DFT results

We ran r²SCAN on Be₂S₃Zn [Fdd2] and found that its mean vibrational wavenumber of the Zn sublattice is 162 1/cm, its mean vibrational wavenumber of the Be sublattice is 487 1/cm and its mean vibrational wavenumber of the S sublattice is 292 1/cm.